HSE06 predicts that oxygen vacancy near the a-Al₂O₃/a-In₃GaZn₂O₈ interface (1.1 Å into the amorphous In3GaZn2O8 from interface 1, at a site bonded to 1 Ga + 1 In + 1 Zn) (remark: one site in one model; one charge is only metastable; the glass itself may hold the carrier; includes a wider rearrangement of the stack; not converged with the cell's size; a lower structure may be missing; this method missed its lab check; includes rebonding) has a vertical trap level ET − EV(a-In₃GaZn₂O₈) for charge +1 → +2 of 1.70 eV, a relaxation energy after the vertical transition from charge +1 to +2 of 1.45 eV and a mass-weighted displacement ΔQ between charge states +2 and +1 of 24.7 amu^½ Å.